isolated Sn⁰–Ta⁰ atom pair, lowest electronic state found, head-on collision, vs. center-of-mass energy / scalar-relativistic CCSD(T) (remark: not checked against measurements; lacks spin-orbit coupling, which matters here; less sure, as one determinant describes the pair poorly) / apsis of the collision at 10 eV 1.772 Å / apsis of the collision at 30 eV 1.531 Å